Simulation summary

- TiLa$_{2}$MgO$_{6}$ [P2$_{1}$/c, no. 14], Br substitutional on O (Br$_\text{O}$) (site 3 of 3), 1-in-24 replacement: ωB97X net spin magnetic moment per cell 1 μB, highest spin magnetic moment among all atomic sites 0.638 μB
- β-mercuric sulfide, Co substitutional on Hg (Co$_\text{Hg}$), 1-in-16 replacement: DFT (PBEsol) net spin magnetic moment per cell 2.926 μB, highest spin magnetic moment among all atomic sites 2.032 μB